FeCo2NiB4 [Pm], Al_B center (site 3 of 4), sublattice concentration 1/16 by hybrid DFT (HSE06) -> substitution energy 2.08 eV
Ag2Al3 [P-3m1] by DFT-LDA -> calculated band gap 0.00 eV
Ir5Rh [Amm2] by DFT (r2SCAN) -> DOS within ~0.2 eV of EF 1.187 states/eV per atom
HfTiTe4 [P2/m], Ta substituting for Hf, 1 in 4 by HSEsol -> DOS within ~0.4 eV of EF 0.345 states/eV per atom
Co3Ga2Al2 [R-3m], (0001) surface, 12.8 Å film by hybrid DFT (HSE06) -> work function 4.69 eV
MgY2Ag [Fm-3m], Cu_Ag center, sublattice concentration 1/8 by DFT (r2SCAN) -> substitution energy 0.42 eV
LiCrSe2 [P-3m1], (10-10) slab, 9.5 Å thick film by r2SCAN+rVV10 -> total magnetic moment per atom 0.75 μB/atom
KGeF2Cl [P21/m], (010) slab, 8.8 Å thick film by HISS -> ionization potential 7.09 eV
Cu3N [Pm-3m] by hybrid DFT (HSE06) -> calculated maximum bandgap in the neighbourhood of the Fermi energy 0.971 eV, calculated electronic gap between occupied and empty levels 0.971 eV [experiment: optical gap = 1.92 eV (anti-ReO3, UV-vis absorption)]
YSc2CuAl3Ge2 [Amm2], (010) slab, 11.8 Å thick film by MACE-MPA-0 (machine-learned potential) -> surface energy 1.18 J/m^2
ordered Cd0.75Hg0.25S0.5Se0.5 [R3m], (11-20) slab, 4.2 Å thick film by DFT-LDA (remark: doubtful: it includes the strain energy of another functional's geometry) -> surface energy 0.36 J/m^2
BaAg2TiF8 [P2/m], neutral V_F center (1-fold site), 36 atoms/cell by hybrid DFT (HSE06) -> average outward relaxation of the first-neighbor shell around the defect 0.477 Å, largest displacement magnitude among host-lattice atoms 0.977 Å